{"compound": "monoclinic SrLa2CuO5", "space_group": "C2/m", "method": "r2SCAN meta-GGA", "maximum local magnetic moment [μ_B]": 0.45, "volume magnetization μ0M [T]": 0.00, "energy gain of the FM state over the most stable alternative spin configuration [meV per magnetic atom]": -76}
{"compound": "triclinic Rb8Cu5Pd7S16", "space_group": "P-1", "method": "r2SCAN+rVV10", "remark": "the magnetic order is undecided", "maximum local magnetic moment [μ_B]": 0.37, "volume magnetization μ0M [T]": 0.01, "energy gain of the FM state over the most stable alternative spin configuration [meV per magnetic atom]": -18.1}
{"compound": "tetragonal ScFeC", "space_group": "P4_2/mmc", "method": "r2SCAN meta-GGA", "maximum local magnetic moment [μ_B]": 2.01, "volume magnetization μ0M [T]": 0.00, "magnitude of the spin polarization at the Fermi level [%]": 0.00, "energy gain of the FM state over the most stable alternative spin configuration [meV per magnetic atom]": -103}
{"compound": "Nb3CrSb8", "space_group": "Pm", "method": "r2SCAN meta-GGA", "maximum local magnetic moment [μ_B]": 3.08, "volume magnetization μ0M [T]": 0.00, "magnitude of the spin polarization at the Fermi level [%]": 0.00, "energy gain of the FM state over the most stable alternative spin configuration [meV per magnetic atom]": -23}
{"compound": "orthorhombic FeZrF7", "space_group": "Immm", "method": "r2SCAN+U+rVV10", "maximum local magnetic moment [μ_B]": 4.09, "volume magnetization μ0M [T]": 0.00, "energy gain of the FM state over the most stable alternative spin configuration [meV per magnetic atom]": -49}
{"compound": "monoclinic LiMnOs3", "space_group": "C2/m", "method": "r2SCAN meta-GGA", "maximum local magnetic moment [μ_B]": 3.69, "energy gain of the FM state over the most stable alternative spin configuration [meV per magnetic atom]": -207}
{"compound": "orthorhombic V12Fe5B2", "space_group": "Amm2", "method": "r2SCAN meta-GGA", "maximum local magnetic moment [μ_B]": 2.59, "volume magnetization μ0M [T]": 0.15, "magnitude of the spin polarization at the Fermi level [%]": 9, "energy gain of the FM state over the most stable alternative spin configuration [meV per magnetic atom]": -14}
{"compound": "hexagonal CoMnBO5", "space_group": "P6_3mc", "method": "r2SCAN+U", "maximum local magnetic moment [μ_B]": 2.55, "volume magnetization μ0M [T]": 0.00, "energy gain of the FM state over the most stable alternative spin configuration [meV per magnetic atom]": -2}